When a (010) slab of Nb2AsP (space group Imm2, No. 44) (t_film = 3.4 Å) is calculated with PBE, the γ_surf is 1.79 J/m2. We ran r2SCAN+D3(BJ) on a (100) slab of Cd2ZnSSe2 (space group I-4m2, No. 119) (t_film = 6.3 Å) and found that its γ_surf is 0.57 J/m2. We ran revTPSS on the (11-20) surface of MgScGaO4 (space group R3m) (4.9 Å film) (remark: doubtful: it includes the strain energy of another functional's geometry) and found that its γ_surf is 1.33 J/m2. When a (100) slab of Sc3In2N5 (space group C2/m, No. 12) (t_film = 14.0 Å) is calculated with LDA (remark: doubtful: it includes the strain energy of another functional's geometry), the γ_surf is 3.21 J/m2. We ran r2SCAN on a (111) slab of Cu3Au-type VPt3 (t_film = 6.8 Å) (remark: doubtful) and found that its γ_surf is 1.95 J/m2. When a (11-20) slab of TlPb (space group R-3m, No. 166) (t_film = 6.9 Å) is calculated with LDA, the γ_surf is 0.48 J/m2. When a (100) slab of Cd5Se3Te2 (space group Imm2, No. 44) (t_film = 9.0 Å) is calculated with PBEsol+D3(BJ) (remark: doubtful: it includes the strain energy of another functional's geometry), the γ_surf is 0.52 J/m2. When a (010) slab of tungsten diphosphide (space group Cmc21, No. 36) (t_film = 22.2 Å) is calculated with LDA, the γ_surf is 1.82 J/m2. When a (110) slab of Fe5PtNi4 (space group Pmmm, No. 47) (t_film = 8.4 Å) is calculated with AM05 (remark: doubtful: it includes the strain energy of another functional's geometry), the γ_surf is 2.55 J/m2. When a (11-20) slab of HgZnSe2 (space group R3m, No. 160) (t_film = 8.3 Å) is calculated with r2SCAN, the γ_surf is 0.23 J/m2. We ran LDA on a (111) slab of actinium dihydride (space group Fm-3m, No. 225) (t_film = 16.9 Å) (remark: doubtful: it includes the strain energy of another functional's geometry) and found that its γ_surf is 0.73 J/m2. When a (010) slab of PbSnS2 (space group Amm2, No. 38) (t_film = 10.2 Å) is calculated with r2SCAN, the γ_surf is 0.37 J/m2. When a (010) slab of MgHf2O5 (space group Cmcm, No. 63) (t_film = 10.3 Å) is calculated with LAK (remark: doubtful: it includes the strain energy of another functional's geometry), the γ_surf is 1.93 J/m2. When a (10-10) slab of wurtzite boron nitride (t_film = 4.4 Å) is calculated with WC, the γ_surf is 0.15 J/m2. When a (100) slab of beta-GaAlO3 (t_film = 11.9 Å) is calculated with LDA (remark: doubtful: it includes the strain energy of another functional's geometry), the γ_surf is 0.76 J/m2. We ran PBEsol on a (110) slab of TiGeSi (space group F222, No. 22) (t_film = 8.4 Å) and found that its γ_surf is 2.13 J/m2. When the (111) surface of L12 AgPt3 (space group Pm-3m) (4.5 Å film) is calculated with PET-MAD-S 1.6 (machine-learned potential), the γ_surf is 1.47 J/m2. When the (11-20) surface of WC-type MoN (space group P-6m2) (4.3 Å film) is calculated with SevenNet-0 (machine-learned potential), the γ_surf is 1.56 J/m2. When a (110) slab of Ni2GeSi (space group Pmm2, No. 25) (t_film = 9.1 Å) is calculated with SevenNet-l3i5 (machine-learned potential), the γ_surf is 0.65 J/m2. When the (001) surface of PdNiSi2 (space group P21/m) (11.7 Å film) is calculated with PBE, the γ_surf is 1.69 J/m2. We ran PET-OMAD-S (machine-learned potential) on a (110) slab of TaCo2Al (space group P4/mmm, No. 123) (t_film = 3.9 Å) and found that its γ_surf is 2.21 J/m2. We ran r2SCAN on a (010) slab of VWCo2Si2 (space group Pmc21, No. 26) (t_film = 6.8 Å) (remark: doubtful: it includes the strain energy of another functional's geometry) and found that its γ_surf is 3.10 J/m2. We ran CHGNet 0.3.0+D3(BJ) (machine-learned potential) on the (010) surface of Cd2SnO4 (space group Pbam) (5.0 Å film) and found that its γ_surf is 0.95 J/m2. We ran PBE on a (010) slab of Nb3V2N5 (space group Amm2, No. 38) (t_film = 7.1 Å) (remark: doubtful: it includes the strain energy of another functional's geometry) and found that its γ_surf is 2.99 J/m2.